Calculated properties

Compound  System  Method  Remark  Specific resistance added to the clean boundary's [fΩ m²]  Specific resistance [fΩ m²]  Mean electron reflection probability [%]  Landauer conductance per area [×10¹⁵ S/m²]
Ru at the Σ9 (114)[1-10] symmetric tilt grain boundary in bcc Mo  substituting for Mo, 4.75 solute atoms per nm²  r2SCAN + Landauer transport  this method missed its lab check on pure metals' clean boundaries; may not be converged  -0.045  0.845  51.0  0.6030
P at the Σ9 (221)[1-10] symmetric tilt grain boundary in fcc Cu  substituting for Cu, 5.21 solute atoms per nm²  PBEsol + Landauer transport  the same calculation in r2SCAN missed its lab check on pure metals' clean boundaries; may not be converged  0.263  0.510  36.7  0.7205
Zn-doped (11-22)[1-100] symmetric tilt grain boundary in hcp Ru  substituting for Ru, 1.06 solute atoms per nm²  PBEsol + Landauer transport  the same calculation in r2SCAN missed its lab check on pure metals' clean boundaries; may not be converged  0.084  0.478  44.4  0.9298
interstitial N at the Σ7 (321)[-111] symmetric tilt grain boundary in CsCl-type NiAl  1.09 solute atoms per nm²  LAK + Landauer transport  the same calculation in r2SCAN missed its lab check on pure metals' clean boundaries; may not be converged  0.143  0.934  49.3  0.5283
interstitial F at the Σ5 (310)[001] symmetric tilt grain boundary in CsCl-type RuAl  3.55 solute atoms per nm²  r2SCAN + Landauer transport  this method missed its lab check on pure metals' clean boundaries; may not be converged  -0.27  2.12  73.5  0.3462